Simulation summary

Crystal & Symmetry & System & Method & Remark & Specific surface energy [J/m2] \\
\hline
TaVWSi6 & Fmm2 & (010) surface, 11.9 Å film & r2SCAN+D3(BJ)-ATM & doubtful: it includes the strain energy of another functional's geometry & 2.46 \\
SrLaPt2As2 & P-3m1 & (11-20) surface, 4.3 Å film & DFT-PBEsol & - & 1.04 \\